First-principles data

According to HSE06 + spin-orbit coupling, p-type transport in Sc2Ca2Si2O (space group I4/mmm) has a thermopower S with 1e+18 carriers/cm³ at 600 K of 5 μV K⁻¹, a thermopower S with 1e+19 carriers/cm³ at 600 K of 8 μV K⁻¹, a thermopower S with 1e+20 carriers/cm³ at 600 K of 38 μV K⁻¹ and a thermopower S with 1e+21 carriers/cm³ at 600 K of 34 μV K⁻¹.
At the r2SCAN + spin-orbit coupling level, holes in Pt2Ge3 (space group Pnma) (remark: The undoped crystal's own electrons and holes change the coefficient by 10 μV/K or more up to 10²¹ per cm³ at 300 K, up to 10²¹ at 600 K and up to 10²¹ at 900 K, and the second set's often at heavier doping and lower temperature too. Those values, of which some even have their sign reversed, hang on the overlap, and on giving electrons and holes the same relaxation time) shows a thermopower S with 1e+20 carriers/cm³ at 600 K of -4 μV K⁻¹.
At the HSE06 + spin-orbit coupling level, p-type transport in ThRb2F6 (space group P-62m) (remark: The holes are so heavy that they may hop rather than move in bands, which the calculation assumes) shows a thermopower S with 1e+18 carriers/cm³ at 600 K of 831 μV K⁻¹, a thermopower S with 1e+19 carriers/cm³ at 600 K of 633 μV K⁻¹, a thermopower S with 1e+20 carriers/cm³ at 600 K of 435 μV K⁻¹ and a thermopower S with 1e+21 carriers/cm³ at 600 K of 238 μV K⁻¹.
At the HSE06 + spin-orbit coupling level, p-type transport in Re2ZnO8 (space group P-3m1) shows a thermopower S with 1e+18 carriers/cm³ at 600 K of 826 μV K⁻¹, a thermopower S with 1e+19 carriers/cm³ at 600 K of 628 μV K⁻¹, a thermopower S with 1e+20 carriers/cm³ at 600 K of 429 μV K⁻¹ and a thermopower S with 1e+21 carriers/cm³ at 600 K of 232 μV K⁻¹.
According to HSE06 + spin-orbit coupling, holes in LaMgB3O7 (space group Cmme) has a thermopower S with 1e+18 carriers/cm³ at 600 K of 834 μV K⁻¹, a thermopower S with 1e+19 carriers/cm³ at 600 K of 635 μV K⁻¹, a thermopower S with 1e+20 carriers/cm³ at 600 K of 438 μV K⁻¹ and a thermopower S with 1e+21 carriers/cm³ at 600 K of 246 μV K⁻¹.
At the r2SCAN + spin-orbit coupling level, conduction electrons in Sb2Te2Se (space group R3m) (remark: The undoped crystal's own electrons and holes change the coefficient by 10 μV/K or more up to 10¹⁸ per cm³ at 300 K, up to 10¹⁹ at 600 K and up to 10²⁰ at 900 K, and the second set's often at heavier doping and lower temperature too. Those values, of which some even have their sign reversed, hang on the gap, and on giving electrons and holes the same relaxation time. r2SCAN usually makes a gap too narrow. HSE06 gives these bands a gap of 0.28 eV) shows a thermopower S with 1e+18 carriers/cm³ at 600 K of -20 μV K⁻¹.
According to r2SCAN + spin-orbit coupling, p-type transport in Zn4MgS5 (space group P3m1) has a thermopower S with 1e+18 carriers/cm³ at 600 K of 634 μV K⁻¹, a thermopower S with 1e+19 carriers/cm³ at 600 K of 436 μV K⁻¹, a thermopower S with 1e+20 carriers/cm³ at 600 K of 248 μV K⁻¹ and a thermopower S with 1e+21 carriers/cm³ at 600 K of 103 μV K⁻¹.
At the HSE06 + spin-orbit coupling level, p-type transport in Zr2Lu2O7 (space group C2/m) shows a thermopower S with 1e+18 carriers/cm³ at 600 K of 798 μV K⁻¹, a thermopower S with 1e+19 carriers/cm³ at 600 K of 599 μV K⁻¹, a thermopower S with 1e+20 carriers/cm³ at 600 K of 402 μV K⁻¹ and a thermopower S with 1e+21 carriers/cm³ at 600 K of 213 μV K⁻¹.
At the HSE06 + spin-orbit coupling level, conduction electrons in TiRu2Ge (space group Fm-3m) shows a thermopower S with 1e+18 carriers/cm³ at 600 K of -670 μV K⁻¹, a thermopower S with 1e+19 carriers/cm³ at 600 K of -503 μV K⁻¹, a thermopower S with 1e+20 carriers/cm³ at 600 K of -320 μV K⁻¹ and a thermopower S with 1e+21 carriers/cm³ at 600 K of -190 μV K⁻¹.
According to r2SCAN + spin-orbit coupling, p-type transport in Al3LuC3 (space group P63/mmc) (remark: The undoped crystal's own electrons and holes change the coefficient by 10 μV/K or more up to 10¹⁹ per cm³ at 600 K and up to 10²⁰ at 900 K, and the second set's often at heavier doping and lower temperature too. Those values, of which some even have their sign reversed, hang on the gap, and on giving electrons and holes the same relaxation time. r2SCAN usually makes a gap too narrow. HSE06 gives these bands a gap of 0.70 eV) has a thermopower S with 1e+18 carriers/cm³ at 600 K of -19 μV K⁻¹.
According to r2SCAN + spin-orbit coupling, conduction electrons in ZnS (space group P63mc) has a thermopower S with 1e+19 carriers/cm³ at 600 K of -188 μV K⁻¹.
At the HSE06 + spin-orbit coupling level, holes in BaTeF6 (space group Fdd2) (remark: The holes are so heavy that they may hop rather than move in bands, which the calculation assumes) shows a thermopower S with 1e+18 carriers/cm³ at 600 K of 797 μV K⁻¹, a thermopower S with 1e+19 carriers/cm³ at 600 K of 599 μV K⁻¹, a thermopower S with 1e+20 carriers/cm³ at 600 K of 400 μV K⁻¹ and a thermopower S with 1e+21 carriers/cm³ at 600 K of 200 μV K⁻¹.
According to r2SCAN + spin-orbit coupling, conduction electrons in BiTeSe3 (space group P21/m) (remark: The undoped crystal's own electrons and holes change the coefficient by 10 μV/K or more up to 10²¹ per cm³ at 300 K, up to 10²¹ at 600 K and up to 10²¹ at 900 K, and the second set's often at heavier doping and lower temperature too. Those values hang on the overlap, and on giving electrons and holes the same relaxation time. r2SCAN can close a real gap. HSE06 gives these bands no gap) has a thermopower S with 1e+18 carriers/cm³ at 600 K of 0 μV K⁻¹, a thermopower S with 1e+19 carriers/cm³ at 600 K of 0 μV K⁻¹, a thermopower S with 1e+20 carriers/cm³ at 600 K of -1 μV K⁻¹ and a thermopower S with 1e+21 carriers/cm³ at 600 K of -3 μV K⁻¹.
At the HSE06 + spin-orbit coupling level, p-type transport in BiCoZr (space group F-43m) shows a thermopower S with 1e+18 carriers/cm³ at 600 K of 653 μV K⁻¹, a thermopower S with 1e+19 carriers/cm³ at 600 K of 456 μV K⁻¹, a thermopower S with 1e+20 carriers/cm³ at 600 K of 269 μV K⁻¹ and a thermopower S with 1e+21 carriers/cm³ at 600 K of 145 μV K⁻¹.
At the r2SCAN + spin-orbit coupling level, conduction electrons in Li3NaSi6 (space group Pnma) (remark: The undoped crystal's own electrons and holes change the coefficient by 10 μV/K or more up to 10¹⁸ per cm³ at 300 K, up to 10¹⁹ at 600 K and up to 10²⁰ at 900 K, and the second set's often at heavier doping and lower temperature too. Those values, of which some even have their sign reversed, hang on the gap, and on giving electrons and holes the same relaxation time. r2SCAN usually makes a gap too narrow. HSE06 gives these bands a gap of 0.47 eV) shows a thermopower S with 1e+18 carriers/cm³ at 600 K of -2 μV K⁻¹.
According to HSE06 + spin-orbit coupling, conduction electrons in β-K2Te2 has a thermopower S with 1e+21 carriers/cm³ at 600 K of -57 μV K⁻¹.
According to r2SCAN + spin-orbit coupling, conduction electrons in CuSrP (space group P63/mmc) (remark: The undoped crystal's own electrons and holes change the coefficient by 10 μV/K or more up to 10²⁰ per cm³ at 300 K, up to 10²⁰ at 600 K and up to 10²¹ at 900 K, and the second set's often at heavier doping and lower temperature too. Those values, of which some even have their sign reversed, hang on the overlap, and on giving electrons and holes the same relaxation time. r2SCAN can close a real gap. HSE06 gives these bands a gap of 0.35 eV) has a thermopower S with 1e+19 carriers/cm³ at 600 K of 9 μV K⁻¹.
According to HSE06 + spin-orbit coupling, conduction electrons in C8H7CuO2S (space group Pc) has a thermopower S with 1e+18 carriers/cm³ at 600 K of -614 μV K⁻¹, a thermopower S with 1e+19 carriers/cm³ at 600 K of -416 μV K⁻¹, a thermopower S with 1e+20 carriers/cm³ at 600 K of -228 μV K⁻¹ and a thermopower S with 1e+21 carriers/cm³ at 600 K of -88 μV K⁻¹.
According to HSE06 + spin-orbit coupling, conduction electrons in AlFe4VSi2 (space group R-3m) has a thermopower S with 1e+18 carriers/cm³ at 600 K of -829 μV K⁻¹, a thermopower S with 1e+19 carriers/cm³ at 600 K of -631 μV K⁻¹, a thermopower S with 1e+20 carriers/cm³ at 600 K of -434 μV K⁻¹ and a thermopower S with 1e+21 carriers/cm³ at 600 K of -246 μV K⁻¹.
At the HSE06 + spin-orbit coupling level, holes in CaYCuS3 (space group Cmcm) shows a thermopower S with 1e+18 carriers/cm³ at 600 K of 641 μV K⁻¹, a thermopower S with 1e+19 carriers/cm³ at 600 K of 444 μV K⁻¹, a thermopower S with 1e+20 carriers/cm³ at 600 K of 258 μV K⁻¹ and a thermopower S with 1e+21 carriers/cm³ at 600 K of 115 μV K⁻¹.
At the HSE06 + spin-orbit coupling level, p-type transport in GaCuSiSe4 (space group I-4) shows a thermopower S with 1e+18 carriers/cm³ at 600 K of 732 μV K⁻¹, a thermopower S with 1e+19 carriers/cm³ at 600 K of 534 μV K⁻¹, a thermopower S with 1e+20 carriers/cm³ at 600 K of 343 μV K⁻¹ and a thermopower S with 1e+21 carriers/cm³ at 600 K of 169 μV K⁻¹.
According to r2SCAN + spin-orbit coupling, electrons in LiLaGe2 (space group Pnma) (remark: The undoped crystal's own electrons and holes change the coefficient by 10 μV/K or more up to 10²¹ per cm³ at 300 K, up to 10²¹ at 600 K and up to 10²¹ at 900 K, and the second set's often at heavier doping and lower temperature too. Those values, of which some even have their sign reversed, hang on the overlap, and on giving electrons and holes the same relaxation time. r2SCAN can close a real gap. HSE06 gives these bands no gap) has a thermopower S with 1e+19 carriers/cm³ at 600 K of 3 μV K⁻¹ and a thermopower S with 1e+21 carriers/cm³ at 600 K of -8 μV K⁻¹.
According to HSE06 + spin-orbit coupling, p-type transport in CuLa4LiO8 (space group Cmmm) has a thermopower S with 1e+18 carriers/cm³ at 600 K of 747 μV K⁻¹, a thermopower S with 1e+19 carriers/cm³ at 600 K of 549 μV K⁻¹, a thermopower S with 1e+20 carriers/cm³ at 600 K of 351 μV K⁻¹ and a thermopower S with 1e+21 carriers/cm³ at 600 K of 161 μV K⁻¹.
At the r2SCAN + spin-orbit coupling level, holes in InAl3Te4 (space group P63mc) (remark: The undoped crystal's own electrons and holes change the coefficient by 10 μV/K or more up to 10¹⁸ per cm³ at 900 K, and the second set's often at heavier doping and lower temperature too. Those values hang on the gap, and on giving electrons and holes the same relaxation time. r2SCAN usually makes a gap too narrow. HSE06 gives these bands a gap of 1.27 eV) shows a thermopower S with 1e+20 carriers/cm³ at 600 K of 124 μV K⁻¹.
At the r2SCAN + spin-orbit coupling level, p-type transport in Ba2Ge (space group Pnma) (remark: The undoped crystal's own electrons and holes change the coefficient by 10 μV/K or more up to 10¹⁸ per cm³ at 300 K, up to 10¹⁹ at 600 K and up to 10²⁰ at 900 K, and the second set's often at heavier doping and lower temperature too. Those values, of which some even have their sign reversed, hang on the gap, and on giving electrons and holes the same relaxation time. r2SCAN usually makes a gap too narrow. HSE06 gives these bands a gap of 0.33 eV) shows a thermopower S with 1e+18 carriers/cm³ at 600 K of 12 μV K⁻¹.
According to r2SCAN + spin-orbit coupling, conduction electrons in Bi2Ge3Te6 (space group R-3m) (remark: The undoped crystal's own electrons and holes change the coefficient by 10 μV/K or more up to 10¹⁹ per cm³ at 300 K, up to 10¹⁹ at 600 K and up to 10²⁰ at 900 K, and the second set's often at heavier doping and lower temperature too. Those values, of which some even have their sign reversed, hang on the gap, and on giving electrons and holes the same relaxation time. r2SCAN usually makes a gap too narrow. HSE06 gives these bands a gap of 0.19 eV) has a thermopower S with 1e+18 carriers/cm³ at 600 K of 137 μV K⁻¹ and a thermopower S with 1e+19 carriers/cm³ at 600 K of 62 μV K⁻¹.
At the r2SCAN + spin-orbit coupling level, conduction electrons in Cu2BaP4 (space group Fddd) (remark: The undoped crystal's own electrons and holes change the coefficient by 10 μV/K or more up to 10²¹ per cm³ at 300 K, up to 10²¹ at 600 K and up to 10²¹ at 900 K, and the second set's often at heavier doping and lower temperature too. Those values, of which some even have their sign reversed, hang on the overlap, and on giving electrons and holes the same relaxation time. r2SCAN can close a real gap. HSE06 gives these bands no gap) shows a thermopower S with 1e+19 carriers/cm³ at 600 K of 1 μV K⁻¹ and a thermopower S with 1e+20 carriers/cm³ at 600 K of -3 μV K⁻¹.
At the HSE06 + spin-orbit coupling level, conduction electrons in half-Heusler IrTiSb shows a thermopower S with 1e+18 carriers/cm³ at 600 K of -749 μV K⁻¹, a thermopower S with 1e+19 carriers/cm³ at 600 K of -551 μV K⁻¹, a thermopower S with 1e+20 carriers/cm³ at 600 K of -355 μV K⁻¹ and a thermopower S with 1e+21 carriers/cm³ at 600 K of -173 μV K⁻¹.
According to HSE06 hybrid DFT, conduction electrons in magnetoplumbite-type Ga12SrO19 has a thermopower S with 1e+18 carriers/cm³ at 600 K of -424 μV K⁻¹, a thermopower S with 1e+19 carriers/cm³ at 600 K of -232 μV K⁻¹ and a thermopower S with 1e+20 carriers/cm³ at 600 K of -80 μV K⁻¹.
At the HSE06 + spin-orbit coupling level, p-type transport in LaO4N (space group Pcca) shows a thermopower S with 1e+18 carriers/cm³ at 600 K of 826 μV K⁻¹, a thermopower S with 1e+19 carriers/cm³ at 600 K of 628 μV K⁻¹, a thermopower S with 1e+20 carriers/cm³ at 600 K of 429 μV K⁻¹ and a thermopower S with 1e+21 carriers/cm³ at 600 K of 229 μV K⁻¹.
According to HSE06 + spin-orbit coupling, conduction electrons in PdNb2S6 (space group C2/m) has a thermopower S with 1e+18 carriers/cm³ at 600 K of -5 μV K⁻¹.
At the HSE06 hybrid DFT level, p-type transport in AlSm3C (space group Pm-3m) shows a thermopower S with 1e+18 carriers/cm³ at 600 K of 21 μV K⁻¹, a thermopower S with 1e+19 carriers/cm³ at 600 K of 23 μV K⁻¹, a thermopower S with 1e+20 carriers/cm³ at 600 K of 44 μV K⁻¹ and a thermopower S with 1e+21 carriers/cm³ at 600 K of 112 μV K⁻¹.